Simulation summary

formula  system  theory  remark  result
interstitial O near the interface of amorphous HfO2 on amorphous InGaZn4O7  0.3 Å into the amorphous HfO2 from interface 2, bonded to 1 O at charge +2, bonded to 1 Hf + 1 In + 1 Zn at charge -2  HSE06  one site in one model; a metastable level; includes a wider rearrangement of the stack; the defect moves or rebonds away from this site; not converged with the cell's size; this method missed its lab check  transition level above valence band of amorphous InGaZn4O7 (0/-1) 2.33 eV; transition level below conduction band of amorphous InGaZn4O7 (0/-1) 0.14 eV; transition level above valence band of amorphous HfO2 (0/-1) 2.34 eV; transition level below conduction band of amorphous HfO2 (0/-1) 3.21 eV
O vacancy with added N near the amorphous Al₂O₃/amorphous InGaZn₄O₇ interface  distance from interface 1 into the amorphous Al₂O₃: 1.9 Å  HISS  one site in one model; the glass itself may hold the carrier; includes a wider rearrangement of the stack; the same calculation in HSE06 missed its lab check  transition level above valence band of amorphous InGaZn4O7 (+5/+4) 0.79 eV